Calculated properties

- Hf2Y2O5Se2 [I4/mmm], P = 4 GPa: PET-OMat-S+D3(BJ) (machine-learned potential) volume 16.5 Å³ per atom